{"formula": "LuGa2AlO6", "sg": "R3", "case": "R3 order with 100% unlike pairs", "xc": "GGA-PBE", "energy relative to the R3 order with 46% unlike pairs [meV/atom]": -7.463}
{"formula": "Li2NbSbO6", "sg": "R3", "case": "R3 order with 100% unlike pairs", "xc": "SevenNet-0 (machine-learned potential)", "energy relative to the R3 order with 46% unlike pairs [meV/atom]": -33.03}